DFT results

With PBEsol, we obtain for Pb5S2Se2Te in R3m a computed direct band gap of 0.290 eV. Calculations on D03 Fe3Ga in Fm-3m with PET-OMat-S (machine-learned potential) yield a lowest optical phonon frequency at Γ (imaginary shown as negative) of 198.3 cm-1. Calculations on SnI2 in P3m1 (+3.38% shear strain between [0001] and [1-100]) with LDA yield an elastic strain energy of 1.459 meV atom⁻¹ and a shear stress component of 0.358 GPa. With HSE06, we obtain for rhombohedral Au2SnSb in R-3m (-0.75% isotropic strain within the (11-20) plane) a lowest optical phonon frequency at Γ (imaginary shown as negative) of 78.34 cm-1. Calculations on RuPt in I41/amd with WC yield a density of states within about 0.2 eV of the Fermi energy of 1.045 states/eV per atom and an average vF of 4.617 10⁵ m/s. Calculations on Na2ThSb2 in P-3m1 with PET-OMat-S (machine-learned potential) (remark: without LO-TO splitting) yield a maximum zone-center phonon frequency (no LO-TO splitting) of 171 cm-1. Calculations on Al3NP2 in P3m1 with r²SCAN yield a reciprocal of the direction-averaged inverse hole effective mass of 0.397 mₑ. With HSE06, we obtain for tetragonal ordered Cd0.75Zn0.25Pt in I4/mmm a density of states within about 0.2 eV of the Fermi energy of 0.191 states/eV per atom.